Simulation summary

r2SCAN+rVV10 predicts that silver indium selenide (AgIn3Se5) (space group C222) has an effective hole mass mh* along the direction of largest mass of 8.74 m_e, a splitting between the top two valence bands at the VBM of 0.19 eV, a minimum energy separation to the next conduction band for states near the CBM of 1.28 eV, a closest approach in energy of the top valence band to the next lower band around the VBM of 0.10 eV, a magnitude of the exchange splitting of the conduction band edge of 0.00 eV and an absolute VBM offset between spin channels of 0.00 eV.